Simulation summary

Within HSE, the V_{O}-Ga_{Al} associate in α-alumina (space group R-3c) (charge +1, spin 1/2, about C1 symmetry, nucleus: Al with 5 O at 1.83 to 1.94 Å, 3.3 Å from the atom with the most spin) (remark: this charge is never the stable one; the isotropic part lacks core polarization) is found to have a principal ²⁷Al hyperfine value (smallest in size) of 61.0 MHz, a principal ²⁷Al hyperfine value (middle in size) of 61.1 MHz and a principal ²⁷Al hyperfine value (largest in size) of 86.1 MHz. Within HSE, Li on Al's site next to Si on Al's site in wurtzite AlN (space group P63mc) (charge 0, spin 1/2, about C1 symmetry, nucleus: Al with 4 N at 1.86 to 1.92 Å, 1.88 Å from the atom with the most spin) (remark: the isotropic part lacks core polarization) is found to have a principal ²⁷Al hyperfine value (smallest in size) of -26.2 MHz, a principal ²⁷Al hyperfine value (middle in size) of -29.3 MHz and a principal ²⁷Al hyperfine value (largest in size) of -30.2 MHz.